DFT results

With HSE, we obtain for SrRuGa (P4/nmm) a calculated band gap of 0.00 eV. With HSE, we obtain for RhPt5 (Cmmm) (under biaxial strain of +3% in the (010) plane, other dimensions fixed) a calculated band gap of 0.00 eV.